tetragonal lanthanum gallium aluminum oxide (La2GaAlO6) (space group P4/mmm, no. 123)
functional: PET-MAD-S 1.6 (machine-learned potential)
volume: 11 Å³ per atom

monoclinic GeO8Si3 (space group C2, no. 5), +2% (001) biaxial strain, out-of-plane dimension fixed
functional: HSE06@PBE
calculated band gap: 6.8 eV

Ga4TeSe2S (space group R3m), -0.75% uniaxial strain along [11-20]
functional: PBE+D3(BJ)
hole mass (harmonic mean over directions): 0.260 m_e
energy relative to the unstrained cell: 0.411 meV/atom
uniaxial stress, positive in tension: -0.620 GPa

monoclinic HLaO2 (space group P2_1/m, no. 11), biaxial ε∥ = -4.5%, (001) plane
functional: r²SCAN
lattice constant a: 4.243 Å
lattice constant b: 3.758 Å
lattice constant c: 6.604 Å
density: 5.634 g/cm³
mean distance to the nearest neighbour: 1.657 Å
shortest distance from H to its first shell of neighbours: 0.966 Å
experiment: unstrained HLaO2 (monoclinic, P21/m): density = 5360 kg/m³

orthorhombic Fe-Co-Pt-Ni compound FeCoPtNi (space group Pmmm, no. 47), under +3.6% shear between [001] and [010]
functional: EAM (force field)
energy relative to the unstrained cell: 4.135 meV/atom
shear stress: 3.152 GPa

monoclinic zirconium titanium oxide (ZrTi3O8) (space group P2/m, no. 10), biaxial ε∥ = +3%, (100) plane
functional: GGA-PBE
longest distance from O to its first shell of neighbours: 2.153 Å
strain normal to the (100) plane: -3.544 %

rhombohedral scandium indium nitride (Sc4In3N7) (space group R-3m, no. 166), ordering with R-3m symmetry, 29% of pairs unlike
functional: WC
energy relative to the R3m order: 0.656 meV/atom

monoclinic gallium aluminum arsenide (GaAlAs2) (space group Cm, no. 8)
functional: r²SCAN
volume: 23 Å³ per atom